1. Ga₆LaSc in P4/mmm, Sn on the Ga site (next to 8 Ga and 4 La), 1 of 24 replaced: r2SCAN+SOC substitution energy 0.09 eV
2. AsAuSn in P3m1, Bi on the Sn site, 1 of 9 replaced: r²SCAN substitution energy 0.30 eV
3. Al₅Au₅Sr₂ in Pmmm, In on the Al site (next to 3 Al and 5 Au), 1 of 10 replaced: r²SCAN substitution energy 0.33 eV
4. Cs2AuSb in Cmcm, Te substituting for Sb, 1 in 8: LDA (remark: doubtful: it includes the strain energy of another functional's geometry) substitution energy -0.10 eV